Simulation summary

PET-OMat-S (machine-learned potential) predicts that cubic perovskite SnBaO3 (-1.5% uniaxial strain parallel to [110]) (remark: without LO-TO splitting) has a highest optical phonon frequency at Γ of 593 cm⁻¹. In experiments on SnBaO3 (cubic perovskite, Pm-3m), the highest zone-centre phonon is 723 cm⁻¹ (single crystal, LO3 mode, flux-grown, far-IR spectroscopy).
SevenNet-l3i5 (machine-learned potential) predicts that SnCuO3 in C2/m (remark: without LO-TO splitting) has a highest optical phonon frequency at Γ of 608 cm⁻¹.